First-principles data

[r²SCAN+SOC] ScPd3Au3(0001) surface [R-3], 9.3-Å-thick slab: vacuum work function = 4.8 eV
[r²SCAN] Fe3Co2Pd4Ni3 [Pmm2], neutral Pd_Co (next to 2 Co, 4 Fe and 6 Pd), 48 atoms per supercell: electronic density of states near the Fermi level (within about 0.4 eV) = 0.567 states/eV per atom, near-EF spin polarization = -52.29 %, net magnetic moment of the simulation cell (spin only) = 65.7 Bohr magnetons, largest single-site spin moment (m_max) = 3.387 Bohr magnetons
[GGA-PBEsol] Sn4AsSeS2 [P2/m], neutral V_S (site 1 of 2), 32-atom supercell, referenced to the pure elements: energy of formation = 1.4 eV
[GGA-PBEsol] Ba2Ca2As2O [I4/mmm], neutral V_Ca, 35-atom supercell, referenced to the pure elements: energy of formation = 4.1 eV